Simulation summary

At the HSE06 hybrid DFT level, C14H11ClO2 (No. 2) shows a calculated least direct gap of 3.28 eV and a calculated band gap with spin-orbit coupling of 3.27 eV.
At the HSE06 hybrid DFT level, BaLaMnSnO6 (No. 8) shows a calculated least direct gap of 2.69 eV and a calculated band gap with spin-orbit coupling of 2.11 eV.